We ran LAK on r2SCAN geometries on GaSb (F-43m) with 6.25% of the Sb atoms replaced by Te (1.1×10²¹ cm⁻³) (periodic array of neutral dopants, at the undoped r2SCAN+rVV10 lattice, no spin-orbit coupling) (remark: not checked against measurements) and found that its shift of the valence band edge on doping (aligned at the host's cores) is -0.124 eV, its spectral weight kept by the valence band edge is 98 %, its share of the valence band edge on Te is 3.3 %, its shift of the conduction band edge on doping (aligned at the host's cores) is -0.160 eV, its spectral weight kept by the conduction band edge is 97 % and its share of the conduction band edge on Te is 3.4 %.
We ran TASK on r2SCAN geometries on diamond (Fd-3m) with Bi on 0.781% of the C sites (1.4×10²¹ cm⁻³) (periodic array of neutral dopants, at the undoped r2SCAN lattice, no spin-orbit coupling) (remark: not checked against measurements; its carriers are neither clearly free nor bound) and found that its shift of the valence band edge on doping (aligned at the host's cores) is 0.187 eV, its spectral weight kept by the valence band edge is 81 %, its share of the valence band edge on Bi is 6.8 %, its shift of the conduction band edge on doping (aligned at the host's cores) is -0.102 eV, its spectral weight kept by the conduction band edge is 92 % and its share of the conduction band edge on Bi is 6.7 %.
We ran DFT-r2SCAN on InAlP2 (P-4m2) with Se on 6.25% of the P sites (1.4×10²¹ cm⁻³) (ordered alloy, periodic array of neutral dopants, at the undoped r2SCAN lattice, no spin-orbit coupling) (remark: not checked against measurements) and found that its shift of the valence band edge on doping (aligned at the host's cores) is -0.103 eV, its spectral weight kept by the valence band edge is 97 %, its share of the valence band edge on Se is 2.9 %, its shift of the conduction band edge on doping (aligned at the host's cores) is -0.084 eV, its spectral weight kept by the conduction band edge is 93 % and its share of the conduction band edge on Se is 3.4 %.
We ran DFT-r2SCAN on 3C-SiC (F-43m) with O on 3.12% of the C sites (1.5×10²¹ cm⁻³) (periodic array of neutral dopants, at the undoped r2SCAN lattice, site symmetry 3m, no spin-orbit coupling) (remark: not checked against measurements; another form is close in energy, and other methods may prefer it) and found that its shift of the valence band edge on doping (aligned at the host's cores) is -0.129 eV, its spectral weight kept by the valence band edge is 95 %, its share of the valence band edge on O is 0.8 %, its shift of the conduction band edge on doping (aligned at the host's cores) is -0.122 eV, its spectral weight kept by the conduction band edge is 96 % and its share of the conduction band edge on O is 1.5 %.
We ran DFT-r2SCAN on GaN (space group P63mc) doped with 1.2×10²¹ cm⁻³ Y (2.78% of the Ga sublattice) (periodic array of neutral dopants, at the undoped r2SCAN lattice, no spin-orbit coupling) (remark: not checked against measurements) and found that its shift of the valence band edge on doping (aligned at the host's cores) is -0.042 eV, its spectral weight kept by the valence band edge is 98 %, its share of the valence band edge on Y is 1.1 %, its shift of the conduction band edge on doping (aligned at the host's cores) is 0.046 eV, its spectral weight kept by the conduction band edge is 96 % and its share of the conduction band edge on Y is 1.1 %.
We ran HSE06 on r2SCAN+rVV10 geometries on 2H-WSe2 (P63/mmc) with Ru on 4.17% of the W sites (6.7×10²⁰ cm⁻³) (bulk layered crystal, periodic array of neutral dopants, at the undoped r2SCAN+rVV10 lattice, site symmetry mm2, no spin-orbit coupling) (remark: not checked against measurements; another form is close in energy, and other methods may prefer it) and found that its shift of the valence band edge on doping (aligned at the host's cores) is -0.121 eV, its spectral weight kept by the valence band edge is 78 %, its share of the valence band edge on Ru is 3.5 %, its shift of the conduction band edge on doping (aligned at the host's cores) is -0.061 eV, its spectral weight kept by the conduction band edge is 82 % and its share of the conduction band edge on Ru is 6.4 %.
When BP (F-43m) with 3.12% of the P atoms replaced by Si (1.3×10²¹ cm⁻³) (periodic array of neutral dopants, at the undoped r2SCAN lattice, no spin-orbit coupling) is calculated with TASK on r2SCAN geometries (remark: not checked against measurements), the shift of the valence band edge on doping (aligned at the host's cores) is 0.166 eV, the spectral weight kept by the valence band edge is 96 %, the share of the valence band edge on Si is 3.2 %, the shift of the conduction band edge on doping (aligned at the host's cores) is 0.074 eV, the spectral weight kept by the conduction band edge is 99 % and the share of the conduction band edge on Si is 0.8 %.
When heavily doped ZnSe (F-43m) with 3.12% substitution of Se by As ([As] = 6.9×10²⁰ cm⁻³) (periodic array of neutral dopants, at the undoped r2SCAN lattice, no spin-orbit coupling) is calculated with LAK on r2SCAN geometries (remark: not checked against measurements), the shift of the valence band edge on doping (aligned at the host's cores) is 0.200 eV, the spectral weight kept by the valence band edge is 75 %, the share of the valence band edge on As is 13 %, the spin splitting of the valence band edge (minority minus majority) is 0.051 eV, the shift of the conduction band edge on doping (aligned at the host's cores) is 0.072 eV and the spectral weight kept by the conduction band edge is 99 %.
We ran HSE06 on r2SCAN geometries on InP (F-43m) with 6.25% of the In atoms replaced by B (1.2×10²¹ cm⁻³) (periodic array of neutral dopants, at the undoped r2SCAN+rVV10 lattice, no spin-orbit coupling) (remark: not checked against measurements) and found that its shift of the valence band edge on doping (aligned at the host's cores) is 0.000 eV, its spectral weight kept by the valence band edge is 90 %, its share of the valence band edge on B is 0.7 %, its shift of the conduction band edge on doping (aligned at the host's cores) is -0.225 eV, its spectral weight kept by the conduction band edge is 93 % and its share of the conduction band edge on B is 3.3 %.
When molybdenum-doped GeO$_2$ in the rutile (P42/mnm) structure (Mo on 4.17% of Ge sites, 1.5×10²¹ Mo atoms per cm³) (periodic array of neutral dopants, at the undoped r2SCAN lattice, no spin-orbit coupling) is calculated with HSE06 on r2SCAN geometries (remark: not checked against measurements), the shift of the valence band edge on doping (aligned at the host's cores) is -0.014 eV, the spectral weight kept by the valence band edge is 99 %, the share of the valence band edge on Mo is 0.1 %, the spin splitting of the valence band edge (minority minus majority) is 0.013 eV, the shift of the conduction band edge on doping (aligned at the host's cores) is 0.195 eV and the spectral weight kept by the conduction band edge is 94 %.
We ran LAK on r2SCAN+rVV10 geometries on HfS2 (P-3m1) with V on 2.08% of the Hf sites (3.1×10²⁰ cm⁻³) (bulk layered crystal, periodic array of neutral dopants, at the undoped r2SCAN+rVV10 lattice, no spin-orbit coupling) (remark: not checked against measurements) and found that its shift of the valence band edge on doping (aligned at the host's cores) is 0.008 eV, its spectral weight kept by the valence band edge is 100 %, its share of the valence band edge on V is 0.1 %, its spin splitting of the valence band edge (minority minus majority) is -0.003 eV, its shift of the conduction band edge on doping (aligned at the host's cores) is 0.022 eV and its spectral weight kept by the conduction band edge is 83 %.
When B-substituted 3C-SiC (F-43m, 1.56% of the Si sublattice, dopant concentration 7.6×10²⁰ cm⁻³) (periodic array of neutral dopants, at the undoped r2SCAN lattice, no spin-orbit coupling) is calculated with LAK on r2SCAN geometries (remark: not checked against measurements), the shift of the valence band edge on doping (aligned at the host's cores) is 0.102 eV, the spectral weight kept by the valence band edge is 94 %, the share of the valence band edge on B is 1.3 %, the shift of the conduction band edge on doping (aligned at the host's cores) is 0.066 eV, the spectral weight kept by the conduction band edge is 100 % and the share of the conduction band edge on B is 0.2 %.
When heavily doped InAs (F-43m) with 1.56% substitution of In by Tl ([Tl] = 2.8×10²⁰ cm⁻³) (periodic array of neutral dopants, at the undoped r2SCAN+rVV10 lattice, no spin-orbit coupling) is calculated with DFT-r2SCAN (remark: not checked against measurements), the shift of the valence band edge on doping (aligned at the host's cores) is 0.007 eV, the spectral weight kept by the valence band edge is 100 %, the share of the valence band edge on Tl is 0.5 %, the shift of the conduction band edge on doping (aligned at the host's cores) is -0.019 eV, the spectral weight kept by the conduction band edge is 100 % and the share of the conduction band edge on Tl is 1.2 %.
When Zn2SnO4 (P4122) with Sb on 3.12% of the Zn sites (7.7×10²⁰ cm⁻³) (periodic array of neutral dopants, site beside 4 O, at the undoped r2SCAN lattice, site symmetry 2, no spin-orbit coupling) is calculated with DFT-r2SCAN (remark: not checked against measurements), the shift of the valence band edge on doping (aligned at the host's cores) is -0.029 eV, the spectral weight kept by the valence band edge is 97 %, the share of the valence band edge on Sb is 0.0 %, the shift of the conduction band edge on doping (aligned at the host's cores) is 0.303 eV, the spectral weight kept by the conduction band edge is 72 % and the share of the conduction band edge on Sb is 7.3 %.
When BP (F-43m) with 3.12% of the P atoms replaced by Te (1.3×10²¹ cm⁻³) (periodic array of neutral dopants, at the undoped r2SCAN lattice, no spin-orbit coupling) is calculated with LAK on r2SCAN geometries (remark: not checked against measurements), the shift of the valence band edge on doping (aligned at the host's cores) is -0.042 eV, the spectral weight kept by the valence band edge is 99 %, the share of the valence band edge on Te is 2.4 %, the shift of the conduction band edge on doping (aligned at the host's cores) is -0.105 eV, the spectral weight kept by the conduction band edge is 99 % and the share of the conduction band edge on Te is 5.9 %.
When SnO2 (P42/mnm) with I on 1.04% of the O sites (5.7×10²⁰ cm⁻³) (periodic array of neutral dopants, at the undoped r2SCAN lattice, site symmetry m, no spin-orbit coupling) is calculated with DFT-r2SCAN (remark: not checked against measurements; another form is close in energy, and other methods may prefer it), the shift of the valence band edge on doping (aligned at the host's cores) is -0.045 eV, the spectral weight kept by the valence band edge is 56 %, the share of the valence band edge on I is 8.4 %, the shift of the conduction band edge on doping (aligned at the host's cores) is 0.008 eV, the spectral weight kept by the conduction band edge is 98 % and the share of the conduction band edge on I is 1.1 %.
We ran TASK on r2SCAN geometries on MgZnO2 (Pmc21) with Nb on 3.12% of the Mg sites (6.6×10²⁰ cm⁻³) (ordered alloy, periodic array of neutral dopants, at the undoped r2SCAN lattice, no spin-orbit coupling) (remark: not checked against measurements) and found that its shift of the valence band edge on doping (aligned at the host's cores) is -0.014 eV, its spectral weight kept by the valence band edge is 93 %, its share of the valence band edge on Nb is 0.0 %, its spin splitting of the valence band edge (minority minus majority) is 0.001 eV, its shift of the conduction band edge on doping (aligned at the host's cores) is -0.090 eV and its spectral weight kept by the conduction band edge is 97 %.
When heavily doped InSb (F-43m) with 3.12% substitution of In by Si ([Si] = 4.5×10²⁰ cm⁻³) (periodic array of neutral dopants, at the undoped r2SCAN+rVV10 lattice, no spin-orbit coupling) is calculated with TASK on r2SCAN geometries (remark: not checked against measurements), the shift of the valence band edge on doping (aligned at the host's cores) is -0.051 eV, the spectral weight kept by the valence band edge is 98 %, the share of the valence band edge on Si is 0.2 %, the shift of the conduction band edge on doping (aligned at the host's cores) is -0.163 eV, the spectral weight kept by the conduction band edge is 92 % and the share of the conduction band edge on Si is 3.3 %.
When rutile GeO2 (P42/mnm) with Ti on 6.25% of the Ge sites (2.2×10²¹ cm⁻³) (periodic array of neutral dopants, at the undoped r2SCAN lattice, no spin-orbit coupling) is calculated with LAK on r2SCAN geometries (remark: not checked against measurements), the shift of the valence band edge on doping (aligned at the host's cores) is -0.006 eV, the spectral weight kept by the valence band edge is 100 %, the share of the valence band edge on Ti is 0.1 %, the shift of the conduction band edge on doping (aligned at the host's cores) is 0.285 eV, the spectral weight kept by the conduction band edge is 90 % and the share of the conduction band edge on Ti is 1.9 %.
We ran LAK on r2SCAN+rVV10 geometries on 2H-MoSe2 (P63/mmc) with F on 2.08% of the Se sites (6.7×10²⁰ cm⁻³) (bulk layered crystal, periodic array of neutral dopants, at the undoped r2SCAN+rVV10 lattice, site symmetry m, no spin-orbit coupling) (remark: not checked against measurements; another form is close in energy, and other methods may prefer it) and found that its shift of the valence band edge on doping (aligned at the host's cores) is -0.009 eV, its spectral weight kept by the valence band edge is 98 %, its share of the valence band edge on F is 0.2 %, its spin splitting of the valence band edge (minority minus majority) is 0.018 eV, its shift of the conduction band edge on doping (aligned at the host's cores) is -0.003 eV and its spectral weight kept by the conduction band edge is 86 %.
When 2H-WSe2 (P63/mmc) with Cl on 1% of the Se sites (3.2×10²⁰ cm⁻³) (bulk layered crystal, periodic array of neutral dopants, at the undoped r2SCAN+rVV10 lattice, no spin-orbit coupling) is calculated with TASK on r2SCAN+rVV10 geometries (remark: not checked against measurements), the shift of the valence band edge on doping (aligned at the host's cores) is -0.015 eV, the spectral weight kept by the valence band edge is 99 %, the share of the valence band edge on Cl is 0.1 %, the spin splitting of the valence band edge (minority minus majority) is 0.007 eV, the shift of the conduction band edge on doping (aligned at the host's cores) is -0.045 eV and the spectral weight kept by the conduction band edge is 85 %.
When GaAlAs2 (P-4m2) with Cd on 3.12% of the Ga sites (3.4×10²⁰ cm⁻³) (ordered alloy, periodic array of neutral dopants, at the undoped r2SCAN lattice, no spin-orbit coupling) is calculated with LAK on r2SCAN geometries (remark: not checked against measurements), the shift of the valence band edge on doping (aligned at the host's cores) is 0.094 eV, the spectral weight kept by the valence band edge is 84 %, the share of the valence band edge on Cd is 4.0 %, the shift of the conduction band edge on doping (aligned at the host's cores) is 0.039 eV, the spectral weight kept by the conduction band edge is 95 % and the share of the conduction band edge on Cd is 0.2 %.
When cubic ZnS:Al (F-43m) with Al_Zn on 1.56% of Zn sites, 4.0×10²⁰ cm⁻³ (periodic array of neutral dopants, at the undoped r2SCAN lattice, no spin-orbit coupling) is calculated with TASK on r2SCAN geometries (remark: not checked against measurements), the shift of the valence band edge on doping (aligned at the host's cores) is -0.025 eV, the spectral weight kept by the valence band edge is 96 %, the share of the valence band edge on Al is 0.0 %, the shift of the conduction band edge on doping (aligned at the host's cores) is -0.055 eV, the spectral weight kept by the conduction band edge is 99 % and the share of the conduction band edge on Al is 0.7 %.